Compound & Space group & System & Functional & Result \\
\hline
Mo$_{6}$Fe$_{7}$ (01$\bar{1}$2) surface & R$\bar{3}$m & Mo$_{2}$Fe$_{2}$ termination above Fe, Mo, Fe, Mo, Fe, Mo$_{2}$Fe$_{2}$ and MoFe$_{2}$ & r²SCAN & outer atoms move out from slab middle (Mo) -0.29 Å; outer atoms move out from slab middle (Fe) 0.07 Å \\
MgHg$_{3}$Te$_{4}$ (010) surface & Pmn2$_{1}$ & Hg$_{2}$Te$_{2}$ termination above MgHgTe$_{2}$ & r2SCAN+rVV10 & outer atoms move out from slab middle (Te) 0.25 Å; outer atoms move out from slab middle (Hg) -0.72 Å \\